Compound	Space group	System	Functional	Result	experiment
Ga$_2$IrZr	Cmcm	-	r²SCAN	V/N 16.6 Å³/atom	-
AuRb$_2$I$_7$	I4/mmm	-	r²SCAN+rVV10	total magnetic moment per atom 0.00 μB per atom	-
CrGaFe$_2$O$_6$	Pc	-	r²SCAN+U	calculated density 5.50 g/cm^3; energy relative to the most stable decomposition products 21 meV atom⁻¹	-
LiGaO2	I41/amd	-	r²SCAN	calculated density 5.23 g/cm^3; energy relative to the most stable decomposition products 60 meV atom⁻¹; energy of cohesion 4.68 eV per atom	LiGaO2 (orthorhombic, class 2mm, Pna21): density = 4.19 g/cm³
LuLiTe$_2$	P-42$_1$m	compare: structure	BEEF-vdW	energy of formation ΔE$_f$ at the BEEF-vdW level -1.197 eV per atom; BEEF-vdW ensemble standard deviation of the formation energy 0.098 eV per atom; BEEF-vdW error estimate for the energy above the trial's reported lower-lying structure 19 meV atom⁻¹; ensemble probability of being more stable than the lower-energy structure reported in its trial 1 %	-
MoTa$_2$N$_3$	P6$_3$/mmc	-	PBE	V/N 10.7 Å³/atom	-
AlHg$_2$Br$_4$	P-1	-	r²SCAN+D4	V/N 31.6 Å³/atom	-
Al$_2$BaGeSe$_6$	P1	-	HSEsol	total magnetic moment per atom 0.00 μB per atom	-
V$_3$O$_5$F	Pm	-	r²SCAN+U+rVV10	maximum local magnetic moment 1.44 μB; magnetization 0.51 T; energy of the lowest non-ferromagnetic order relative to the ferromagnetic state 8 meV per magnetic atom	-
MnNaCl$_4$	R-3	-	r²SCAN+U	heat of formation -1.50 eV per atom	-
OsV$_3$	Fm-3m	-	r²SCAN	V/N 13.2 Å³/atom	-
AuNi$_4$Gd	F-43m	-	r²SCAN	calculated density 11.64 g/cm^3; energy relative to the most stable decomposition products 36 meV atom⁻¹; energy of cohesion 4.66 eV per atom; density of states at the Fermi energy 0.79 per eV per atom	-
Mn$_2$LiO$_4$	I4$_1$/amd	-	r²SCAN	maximum local magnetic moment 2.98 μB; magnetization 1.17 T	-
CaMnPF	P4/nmm	-	r²SCAN linear response	Weiss constant θ from linear-response J$_{ij}$ -3532 K	-
NbCuI$_6$	P1	-	r²SCAN	electronic dielectric permittivity ε$_{el}$ (r2SCAN meta-GGA) 11.93	-
SnMnLi2Se4	Pmn2_1, No. 31	-	r²SCAN+rVV10	calculated density 4.17 g/cm^3; energy relative to the most stable decomposition products -1 meV atom⁻¹; energy of cohesion 3.57 eV per atom	SnMnLi2Se4 (orthorhombic): density = 4.126 g/cm³ (calculated from X-ray cell)